crystal of GaAs grown at anion share 0.2 and a temperature of 1000 °C, with zinc doping of 10^19.12 per cm³ | Our DFT code (r2SCAN) (remark: in holes, at the solubility limit) | log10 of the doping limit per cm³ 20.45
solid solution of 45 mol% GaAs in GaSb, Zn-doped at a level of 10^17.8 cm⁻³, grown under hydrogen (10^−1 bar, 450 °C, anion share 0.7) and thermally annealed at 450 °C | VASP (PBEsol with hybrid band edges) (remark: in holes, at the solubility limit) | log10 of the doping limit per cm³ 19.84
crystal of germanium grown at 820 °C with gallium impurities at a density of 10^19.8 cm⁻³ | HSE (25% exact exchange in Si, 33% in Ge) defect energies with mass action (remark: in holes, at the solubility limit) | log10 of the doping limit per cm³ 20.66
1100 °C-grown MoS<sub>2</sub> + 50% WS<sub>2</sub> alloy (anion share 0.8, Ta dopant at 10^20.61 atoms/cm³) | Our DFT code (r2SCAN) (remark: in holes, at the solubility limit) | log10 of the doping limit per cm³ 20.84
600 °C-grown WSe<sub>2</sub> + 30% WS<sub>2</sub> alloy (anion share 0.7, Ta dopant at 10^19.7 atoms/cm³) | VASP (PBEsol with hybrid band edges) (remark: in holes, at the solubility limit) | log10 of the doping limit per cm³ 19.74
CuInSe2, doped with 10^18 cm⁻³ Zn, grown at 600 °C with anion share 1 and copper share 1 | VASP (PBEsol) (remark: in holes, at the solubility limit) | log10 of the doping limit per cm³ 20.87
4H polytype of SiC containing 10^20 Al dopant atoms/cm³ after 1800 °C growth in a 10^−1 bar hydrogen ambient with anion share 0.5 followed by annealing at 1200 °C | VASP (PBEsol) (remark: hydrogen from H2 or its compound with the anion, whichever gives it the lower chemical potential; in holes, at the solubility limit) | log10 of the doping limit per cm³ 19.93
crystal of GaSe grown at anion share 1 and a temperature of 700 °C, with cadmium doping of 10^17.5 per cm³ | VASP (PBEsol with hybrid band edges) (remark: in holes, at the solubility limit) | log10 of the doping limit per cm³ 16.30
crystal of CdTe grown at anion share 1 and a temperature of 900 °C, with sodium doping of 10^19.5 per cm³ | VASP (PBEsol with hybrid band edges) (remark: in holes, at the solubility limit) | log10 of the doping limit per cm³ 17.34
ZnTe doped to 10^18.3 cm⁻³ with arsenic, grown at 1000 °C in 10^−1 bar of hydrogen with the anion chemical potential a fraction 0.3 of the way from the anion-poor to the anion-rich limit, and subsequently annealed at 500 °C | VASP (PBEsol) (remark: in holes, at the solubility limit) | log10 of the doping limit per cm³ 20.43
BAs, doped with 10^18.72 cm⁻³ Be, grown at 900 °C with anion share 0.33 | VASP (PBEsol with hybrid band edges) (remark: in holes, at the solubility limit) | log10 of the doping limit per cm³ 19.22
crystal of WSe<sub>2</sub> grown at anion share 0.5 and a temperature of 600 °C, with arsenic doping of 10^18 per cm³ | VASP (PBEsol) (remark: in holes, at the solubility limit) | log10 of the doping limit per cm³ 17.86